Computed values

Task: estimate the RPBE result for a Si-O• centre near the interface of SiO2 on Si(001), model 2 (3.4 Å into the amorphous SiO2 from interface 2, total charge 0, reaction: O-H → bare O + H in a nearby bond) (remark: one path at one site in one model; an end point may not be fully relaxed; not checked against measurements).
Answer: activation energy of the forward reaction 3.57 eV, reverse barrier 0.54 eV and EFS − EIS 3.03 eV

Q: What does r2SCAN meta-GGA give for an O atom (bonded to 3 In and 1 Zn; 3.46 Å from the defect) at an O vacancy (charge 0; the missing O was bonded to 2 In and 1 Zn; nearest metals In at 1.8 Å, Zn at 2.2 Å, In at 2.5 Å, Ga at 3.3 Å and In at 3.6 Å) in low-density a-InGaZnO4 model with ρ = 4.75 g·cm⁻³ (remark: such values missed their lab check; a learned potential made the glass; includes a lasting rearrangement of the glass)?
A: The oxygen-17 quadrupolar coupling C_Q is 3.45 MHz and the η (EFG) is 0.85.

Q: What does transition-state theory on optB88-vdW//r2SCAN+rVV10 give for dicarbonyl(methylcyclopentadienyl)(nitrosyl)molybdenum adsorbed on clean (111) facet of Cu (surface cell area 0.88 nm², p = 10 Pa) (remark: not checked against measurements)?
A: The base-10 logarithm of the equilibrium fractional coverage of the intact adsorbate at 250 °C, without reactions is -7.0.

Q: What does RPBE give for W at the Σ7 (321)[-111] STGB of bcc Mo (one segregated atom for every 0.93 nm² of boundary) (remark: only its sign in r2SCAN was checked against measurements)?
A: The Rice-Wang change in work of separation per solute atom, solute at its most stable site on either fracture surface (negative if embrittling) is -0.02 eV.

Task: estimate the LAK on r2SCAN geometries result for an O atom (bonded to 4 In; 3.63 Å from the defect) at an O vacancy holding one H (charge +1; as H on metal; the missing O was bonded to 1 In and 2 Ga; nearest metals Ga at 1.8 Å, In at 2.0 Å, Ga at 2.7 Å, Zn at 3.2 Å and In at 3.3 Å) in amorphous In-Ga-Zn oxide (In:Ga:Zn = 2:1:1) (remark: such values missed their lab check; a learned potential made the glass).
Answer: oxygen-17 quadrupolar coupling C_Q -2.37 MHz

Task: estimate the r2SCAN+rVV10 result for layered hexagonal phase of AlN containing calcium at 25% and tantalum at 12.5% of the cation sites, constrained to stay flat (stress-free, Al30Ca12Ta6N48 SQS supercell, one configuration).
Answer: effective coordination of N atoms 4.0 and average bond length of N 2.018 Å

Task: estimate the r2SCAN+rVV10 result for the ligand transfer F* + AlCl(CH3)2 → Cl* + AlF(CH3)2, which hands Cl to a top Al atom (originally bonded to 3 O and 3 F; already with 1 Cl in place of as many F) on F-terminated α-Al2O3(0001) (15.3 F/nm²) (1.37 nm² surface cell) (remark: a surface atom is also pulled from its site; the product has a lower form).
Answer: product-state length of the new Cl-Al bond 2.06 Å

Task: estimate the r2SCAN + Boltzmann transport with a constant mean free path result for NiCaGe2 [Cmcm] (relaxed using the r2SCAN functional, c the shortest axis and b the longest) (remark: this method missed its lab check).
Answer: 295 K Hall concentration (unsigned, from the mean Hall coefficient) 4.93 ×10²² cm⁻³ and 295 K Hall mobility per nm of MFP 0.935 cm²/Vs

Q: What does rev-vdW-DF2 give for an adlayer of atomic Br on N-terminated ε-TaN(10-11) (1.12 nm² cell)?
A: The work function at a coverage of 0.9 per nm² is 4.42 eV, the adsorbate Bader charge, averaged over the adlayer, at 0.9 adsorbates/nm² is -0.57 e, the work function at a coverage of 1.8 per nm² is 4.49 eV, the adsorbate Bader charge, averaged over the adlayer, at 1.8 adsorbates/nm² is -0.56 e, the work function at a coverage of 3.6 per nm² is 4.62 eV and the adsorbate Bader charge, averaged over the adlayer, at 3.6 adsorbates/nm² is -0.56 e.

Q: What does rev-vdW-DF2 give for adsorbed CNH2 on Ir(111) (remark: this method missed its lab check)?
A: The formation energy referenced to gas-phase CH4, NH3 and H2 is 0.47 eV.

Q: What does BEEF-vdW + harmonic transition-state theory on rescaled rev-vdW-DF2 geometries and vibrations give for O diffusion into the Co/Si-terminated CoSi(100) surface (O areal density 1.3 nm⁻², from the energetically preferred site in the top 2.15 Å to that 2.15–4.3 Å below the surface) (remark: not checked against measurements; a lower route may have been missed)?
A: The log10 k (k in s⁻¹) at 200 °C is -1.9, the log10 k (k in s⁻¹) at 300 °C is 0.7 and the log10 k (k in s⁻¹) at 400 °C is 2.6.

Task: estimate the r2SCAN+rVV10//rev-vdW-DF2 result for (C5H5)Al(N(CH3)2)2 adsorbed on IrAl(110) with mixed Al/Ir termination (remark: the same calculation in rev-vdW-DF2 missed its lab check).
Answer: ΔEf (reference: Al(N(CH3)2)2Cp gas) -4.21 eV and energy of formation from Al(s), CH4(g), NH3(g) and H2(g) 6.24 eV

Task: estimate the r2SCAN+rVV10 result for P21/c ZrO2 with 9.38% of the cations replaced by Ti (stress-free, Zr29Ti3O64 SQS supercell, one configuration) (remark: not checked against measurements).
Answer: ε∞ (mean) 5.05

Task: estimate the PBEsol on rescaled r2SCAN geometries result for a free-standing (110) nanofilm (thickness 0.72 nm) of Al3Sc (scandium trialuminide) [Pm-3m] (conduction along [1-10] at 300 K, ordered array of 4.2 fluorine adatoms per nm² on the upper face of 5 atomic layers ending in aluminum on both sides) (remark: not checked against measurements).
Answer: ballistic Landauer conductance per unit width at μ − EF = -0.2 eV 5.87 G₀/nm, ballistic Landauer conductance per unit width at μ − EF = -0.1 eV 5.86 G₀/nm, ballistic Landauer conductance per unit width at μ − EF = +0.1 eV 4.68 G₀/nm and ballistic Landauer conductance per unit width at μ − EF = +0.2 eV 3.93 G₀/nm

Task: estimate the r2SCAN meta-GGA result for the asymmetric 41.0° grain boundary (1 -11 7)/(3 -3 1) (Σ57) in CsCl-type RuAl.
Answer: area-normalized excess volume 0.38 Å, minimum Al-Al distance 2.64 Å, closest Al-Ru approach 2.35 Å and minimum Ru-Ru distance 2.33 Å

Q: What does r2SCAN-D4/SMD//B3LYP-D4 give for Ge-H hydrolysis of GeH(GeH3)F-H by H2O (Ge cluster model, aqueous) (3 additional explicit water molecules, pure water, associative mechanism) (remark: this method missed its lab check; no saddle was found, so a constrained structure stands in for it)?
A: The G_rel of the 1st TS (forming Ge–O bond, 25 °C, zero at separated reactants) is 23.8 kJ/mol.